First-principles data

BiTeSe4 in P2/m, sheet, 4 layers | rVV10 | near-Fermi-level density of states (DOS, window half-width ≈ 0.2 eV): 0.566 states/eV per atom
Sr2Au3Ag in Cm, neutral Au vacancy (site 3 of 3), 24-atom cell, from the pure elements | optPBE-vdW (remark: doubtful: it includes the strain energy of another functional's geometry) | formation energy E_f: 1.23 eV
Sc6Ru5Sn in C2/m | DFT-HSE06 | near-Fermi-level density of states (DOS, window half-width ≈ 0.4 eV): 0.300 states/eV per atom
Cd2Hg3Zn2Te7 in Cm, no. 8, neutral tellurium vacancy (site 3 of 7), supercell size: 42 atoms | DFT-HSE06 | calculated maximum gap around the Fermi energy: 0.630 eV | calculated HOMO-LUMO energy gap ΔEHL: 0.630 eV
Ga5AlN4P2 in R3 | DFT-HSE06 | lattice parameter along the a axis: 5.874 Å | cell parameter along the c axis: 16.73 Å
CoPtZn2 in P4/mmm, no. 123, neutral platinum vacancy, 32-atom cell, chemical potentials of the pure elements | MACE-MPA-0 (machine-learned potential) | formation energy E_f: 1.66 eV
CaCu3S3 in R-3, Ba substituting for Ca, 1 in 8 | SevenNet-l3i5 (machine-learned potential) | substitution energy E_sub: 0.52 eV
HfTe3 in P21/m, no. 11, titanium substituting for hafnium, on 1 of 8 sublattice sites | DFT-r2SCAN (remark: doubtful: it includes the strain energy of another functional's geometry) | substitution energy E_sub: 0.65 eV
half-Heusler LiMgN | DFT-HSE06 | average volume per atom: 10.1 Å³/atom
Rb2Pt3S4 in Fmmm, no. 69, neutral hydrogen in an interstitial position, supercell size: 36 atoms | DFT-HSE06 (remark: doubtful) | calculated maximum gap around the Fermi energy: 1.125 eV
zinc-blende GaP in F-43m, Bi substituting for P, 12.5% Bi | DFT-HSE06 | lattice parameter along the a axis: 5.574 Å | average bond length at the dopant site (4 nearest neighbors): 2.575 Å | relative change in volume per atom: 6.099 %
LiAs in P21/c, (100) surface, 10.2 Å film | EV93 | ionisation energy: 3.34 eV